First-principles data

Formula, Symmetry, Case, Theory, Remark, Result
(1 0 1) Co2RhSc3 surface, P4/mmm, 8.9-Å-thick slab, DFT-r2SCAN, -, net magnetization 0.2 μB per atom
CuHfPd, P4/nmm, "substitutional Ni impurity at the Pd site, sublattice concentration 1/8", r²SCAN+rVV10, -, energy of substitution 0.7 eV
(1 1 0) Au3Bi2Sn2 surface, C2/m, 4.0-Å-thick slab, DFT-PBEsol, doubtful, density of electronic states g(E) within roughly 0.2 eV on either side of the Fermi level 0.474 states/eV per atom
AgAu6, P4/mmm, -, rev-vdW-DF2, -, density of electronic states g(E) within roughly 0.4 eV on either side of the Fermi level 0.253 states/eV per atom